Task: estimate the r²SCAN with independent particles and HSE06's gap, at long wavelengths result for K5AsS4Br2 in #38.
Answer: long-wave birefringence by independent particles 0.007 and long-wave refractive index by independent particles 1.78

When GeO2 (P42/mnm) is measured, the refractive index is 2.016 (crystalline, 6-coordinated Ge, at 589 nm, mean over crystal directions if anisotropic). When GeO2 (hexagonal, P3121) is measured, the size of the birefringence is 0.04.
Q: What does r²SCAN with independent particles and HSE06's gap, at long wavelengths give for rutile GeO2 in P42/mnm?
A: The long-wave birefringence by independent particles is 0.077 and the long-wave refractive index by independent particles is 1.91.

Experimentally, LiInSe2 (Pna21) has a refractive index of 2.4422 (single crystal, at 650 nm, greatest principal value, as-grown crystal, n_Z).
Task: estimate the r²SCAN with independent particles and HSE06's gap, at long wavelengths result for chalcopyrite LiInSe2 in #122.
Answer: long-wave birefringence by independent particles 0.005 and long-wave refractive index by independent particles 2.34

Q: What does r²SCAN with independent particles and G0W0's gap, at long wavelengths give for ordered Ga0.75Al0.25N in #6?
A: The long-wave birefringence by independent particles is 0.025 and the long-wave refractive index by independent particles is 2.13.

Task: estimate the r²SCAN with independent particles and HSE06's gap, at long wavelengths result for YAlN2 in #33.
Answer: long-wave birefringence by independent particles 0.053 and long-wave refractive index by independent particles 2.25

Q: What does r²SCAN with independent particles and HSE06's gap, at long wavelengths give for CuGaGeTe4 in #82?
A: The long-wave birefringence by independent particles is 0.047 and the long-wave refractive index by independent particles is 3.43.

Task: estimate the r²SCAN with independent particles and HSE06's gap, at long wavelengths result for Y3GaO6 in Cmc21.
Answer: long-wave birefringence by independent particles 0.033 and long-wave refractive index by independent particles 1.91

Q: What does r²SCAN+U+rVV10 with independent particles and r²SCAN+U+rVV10's gap, at long wavelengths give for MoBr2Cl3 in #2?
A: The long-wave birefringence by independent particles is 0.455 and the long-wave refractive index by independent particles is 2.98.

Task: estimate the r²SCAN with independent particles and HSE06's gap, at long wavelengths result for chalcopyrite MgSiAs2 in #122.
Answer: long-wave birefringence by independent particles 0.034 and long-wave refractive index by independent particles 2.93

Q: What does r²SCAN with independent particles and HSE06's gap, at long wavelengths give for Hg2CdTe3 in #44?
A: The long-wave birefringence by independent particles is 0.028 and the long-wave refractive index by independent particles is 3.23.

Q: What does r²SCAN+rVV10 with independent particles and HSE06's gap, at long wavelengths give for Cu2HgSiTeS3 in #8?
A: The long-wave birefringence by independent particles is 0.192 and the long-wave refractive index by independent particles is 2.91.

Q: What does r²SCAN+rVV10 with independent particles and HSE06's gap, at long wavelengths give for GaAlN2 in Pna21?
A: The long-wave birefringence by independent particles is 0.031 and the long-wave refractive index by independent particles is 2.11.